Simulation summary

Crystal; Space group; Theory; Remark; E_form [eV atom⁻¹]
tetragonal Ti4VPd3; P4/mmm; PET-MAD-S 1.6 (machine-learned potential); -; -0.41
tetragonal AgCu2AsTe4; I-42m; SCAN+rVV10; doubtful: it includes the strain energy of another functional's geometry; -0.01
orthorhombic Sn3PbS3Se; Pmmm; r2SCAN meta-GGA; -; -0.47
BaNiRhP2; I-4m2; GGA-PBEsol; -; -0.90
trigonal MgSnS2; P3m1; SCAN; -; -0.98
Mg6LaTi; P4/mmm; HSE06 hybrid DFT; "not the ground state; doubtful: it includes the strain energy of another functional's geometry"; 0.02
tetragonal WMnCoGa; I4/mmm; r2SCAN meta-GGA; -; 0.08
orthorhombic Ti2MoSi6; C222; DFT-LDA; -; -0.65
orthorhombic TiRhNiCu; Pmmm; HSE06 hybrid DFT; -; -0.53
orthorhombic CdZn3SeTe3; Pmm2; r2SCAN meta-GGA; -; -0.61
tetragonal W2RuPt; P4/mmm; HSE06 hybrid DFT; -; -0.19
orthorhombic SrAg2AlGe; Imm2; PET-OMat-S (machine-learned potential); -; -0.32
tetragonal Na4GaI5; I4/m; r2SCAN meta-GGA; -; -1.36
Hf2RuAl3; R-3m; GGA-PBEsol; -; -0.56
monoclinic La2GaSbTe6; Cm; optB86b-vdW; doubtful: it includes the strain energy of another functional's geometry; -0.75
rhombohedral Mn2NiMoO6; R3; GGA-PBEsol; -; -1.51
monoclinic NaIn2GaBr4; P2/m; SCAN; doubtful: it includes the strain energy of another functional's geometry; -1.01
trigonal SnGeSi4; P3m1; HSE06 hybrid DFT; -; 0.11
tetragonal Ca2CuAuN; P4/mmm; HSE06 hybrid DFT; -; -0.53
tetragonal HfVPd2Si4; P4/mmm; HSE06 hybrid DFT; -; -0.49
Ga4B3P7; R3m; HSE06 hybrid DFT; doubtful: it includes the strain energy of another functional's geometry; -0.23
BiGaSO6; P312; r²SCAN+D3(BJ); -; -1.36
hexagonal Rb2AuCuTe2; P-6m2; DFT-LDA; doubtful: it includes the strain energy of another functional's geometry; -0.57
tetragonal LiMg2NS; P4/mmm; DFT-LDA; -; -1.29